{"formula": "orthorhombic Ca3AgAu2PSb2", "sg": "Amm2", "xc": "B1WC", "remark": "doubtful: it includes the strain energy of another functional's geometry", "formation energy referenced to the P-62m phases of Ca3Ag3PSb2 and Ca3Au3PSb2 [meV/atom]": -1.965}